Simulation summary

Cu3Mg2Gd (space group P4/mmm) by r2SCAN → density 6.39 g/cm³, energy above competing phases 115 meV/atom, cohesive energy 3.24 eV/atom, states at Fermi level 0.49 per eV per atom
MnGeO3 (space group Pm-3m) by r2SCAN → density 5.81 g/cm³, energy above competing phases 362 meV/atom, cohesive energy 4.66 eV/atom [measured: MnGeO3 (orthopyroxene (enstatite type), Pbca): density 4.777 g/cm³ (X-ray lattice constants)]
VTlF6 (space group R-3) by r2SCAN → density 4.83 g/cm³, energy above competing phases 19 meV/atom, cohesive energy 4.27 eV/atom
Sn4Ga3Pt3 (space group Im-3m) by r2SCAN → density 10.46 g/cm³, energy above competing phases 171 meV/atom, cohesive energy 4.17 eV/atom, states at Fermi level 0.34 per eV per atom
RbPdAuCl4 (space group P21/c) by r2SCAN → density 4.44 g/cm³, energy above competing phases 27 meV/atom, cohesive energy 2.96 eV/atom
InScO3 (space group R-3) by r2SCAN → density 5.65 g/cm³, energy above competing phases 37 meV/atom, cohesive energy 5.81 eV/atom
ordered Hg0.75Cd0.25Te (space group Amm2) by r2SCAN+rVV10 → density 6.94 g/cm³, cohesive energy 1.89 eV/atom, states at Fermi level 0.002 per eV per atom
nadorite (PbSbO2Cl) by PBE → density 6.68 g/cm³, energy above competing phases -50 meV/atom, cohesive energy 3.96 eV/atom [measured: density 7.02 g/cm³ (nadorite, single crystal, measured specific gravity)]
ReV2O6 (space group P4_2/mnm) by r2SCAN → density 6.86 g/cm³, cohesive energy 6.07 eV/atom, states at Fermi level 0.336 per eV per atom
KPbNbTcO6 (space group Ima2) by r2SCAN+rVV10 → density 6.12 g/cm³, energy above competing phases 111 meV/atom, cohesive energy 5.55 eV/atom, states at Fermi level 0.22 per eV per atom
Mn2Ni4InSn (space group I41/amd) by r2SCAN → density 8.80 g/cm³, energy above competing phases 28 meV/atom, cohesive energy 4.07 eV/atom, states at Fermi level 0.60 per eV per atom
CeNi5As3 (space group Cmcm) by r2SCAN → density 8.31 g/cm³, energy above competing phases -25 meV/atom, states at Fermi level 0.72 per eV per atom
Ba3I5Cl (space group P2_1/m) by PBE → density 2.75 g/cm³, energy above competing phases 42 meV/atom, cohesive energy 3.44 eV/atom
AlF3 (space group Fd-3m) by r2SCAN → density 2.50 g/cm³, energy above competing phases 20 meV/atom, cohesive energy 5.41 eV/atom [measured: AlF3 (R-3c): cohesive energy 2067.5 kJ/mol (298 K, standard enthalpy of atomisation); AlF3 (trigonal, R-3c): density 3.1 g/cm³]
BiTlPo2 (space group R-3m) by r2SCAN+rVV10 → density 9.43 g/cm³, energy above competing phases -11 meV/atom, cohesive energy 2.67 eV/atom
Ga2Ru3Ni3Gd4 (space group R-3m) by r2SCAN → density 10.02 g/cm³, energy above competing phases 33 meV/atom, cohesive energy 4.98 eV/atom, states at Fermi level 0.60 per eV per atom
NaZrO5P (space group C2/c) by r2SCAN+rVV10 → density 3.71 g/cm³, cohesive energy 6.09 eV/atom
Pd2Nb (space group Immm) by r2SCAN → density 10.87 g/cm³, energy above competing phases -34 meV/atom, cohesive energy 5.31 eV/atom, states at Fermi level 0.58 per eV per atom
WBaRa2O6 (space group R-3) by r2SCAN → density 8.23 g/cm³, energy above competing phases -13 meV/atom, cohesive energy 5.85 eV/atom
Mn3TeI4 (space group R3m) by r2SCAN+U+rVV10 → density 4.08 g/cm³, energy above competing phases 142 meV/atom
AuLaAs (space group P4/nmm) by r2SCAN → density 9.29 g/cm³, energy above competing phases 267 meV/atom, cohesive energy 4.37 eV/atom, states at Fermi level 0.80 per eV per atom
CH4O3Se (space group P-1) by r2SCAN+rVV10 → density 2.45 g/cm³, energy above competing phases 366 meV/atom, cohesive energy 3.72 eV/atom
ReNb (space group Pm-3m) by PBE → density 14.13 g/cm³, energy above competing phases -140 meV/atom, cohesive energy 7.70 eV/atom, states at Fermi level 0.26 per eV per atom [measured: Nb0.5Re0.5 (alloy, σ, P42/mnm): density 14.4 g/cm³]
NaMnO4 (space group I41/a) by PBE → density 2.80 g/cm³, energy above competing phases 29 meV/atom, cohesive energy 4.38 eV/atom
Cs2PtSb2 (space group Cmcm) by PBE → density 5.65 g/cm³, cohesive energy 2.97 eV/atom
NiRb2P2 (space group Cmcm) by r2SCAN → density 3.59 g/cm³, energy above competing phases -39 meV/atom, cohesive energy 3.15 eV/atom
PtMnLa2O6 (space group P2_1/c) by r2SCAN+U → density 8.00 g/cm³, energy above competing phases 35 meV/atom
ZnCoRbP2 (space group I-4m2) by r2SCAN → density 4.25 g/cm³, cohesive energy 3.09 eV/atom, states at Fermi level 0.445 per eV per atom
Ir2RuU (space group P4/mmm) by r2SCAN → density 18.73 g/cm³, cohesive energy 7.13 eV/atom, states at Fermi level 0.546 per eV per atom
NaNH2 (space group I-4) by r2SCAN → density 1.32 g/cm³, energy above competing phases 20 meV/atom, cohesive energy 3.03 eV/atom [measured: NaNH2 (orthorhombic, Fddd): density 1.39 g/cm³]
RuScB2 (space group Pnma) by r2SCAN → density 6.22 g/cm³, cohesive energy 6.44 eV/atom, states at Fermi level 0.499 per eV per atom
KNi3As2 (space group C2/m) by r2SCAN → density 5.73 g/cm³, energy above competing phases 29 meV/atom, cohesive energy 3.79 eV/atom, states at Fermi level 0.58 per eV per atom